First-principles data

In8P6AsSb (#6), Sb_In^0 (site 3 of 8), 32-atom supercell, elemental reference states by r2SCAN meta-GGA => energy of formation 2.0 eV
Hf3Ti2Se9Te (#156), H_i^0, simulation box of 45 atoms by optB88-vdW => density of states within about 0.4 eV of the Fermi energy 0.299 states/eV per atom
Ti5Ge3 (#193), Au_Ti (15-fold site), sublattice concentration 1/20 by SevenNet-l3i5 (machine-learned potential) => substitution energy E_sub 1.1 eV
Fe6Co2Pd3Ni (#99) by DFT (PBEsol) => lattice parameter a 2.664 Å, c-axis length 20.48 Å